DFT results

When an O atom (of a hydroxyl; neighbours In at 2.12 Å (which has 6 O), In at 2.13 Å (6 O); H at 0.963 Å; 0.96 Å from the defect) at interstitial H (charge +1; as a hydroxyl; nearest metals In at 2.6 Å, In at 2.7 Å, Ga at 3.0 Å, Ga at 3.0 Å and Zn at 3.4 Å) in amorphous InGaZnO4 (1 eV broadening, energy scale calibrated to ZnO's measured peak) is calculated with r2SCAN with a full core hole (remark: such values missed their lab check; a learned potential made the glass), the O K-edge onset energy (σ = 0.25 Mb) is 533.03 eV, the centre of gravity of the oxygen K-edge X-ray absorption spectrum over 528–548 eV is 539.56 eV, the O K-edge NEXAFS peak position (1st of 3) is 534.6 eV, the O K-edge absorption peak energy (2nd of 3 peaks) is 539.4 eV and the O K-edge XANES peak position (peak 3 of 3) is 545.3 eV.